Computed values

1. niobium tungsten germanide Nb2WGe6 [C222]: PET-MAD-S 1.6 (machine-learned potential) G_VRH 114.6 GPa, E_Hill 272.3 GPa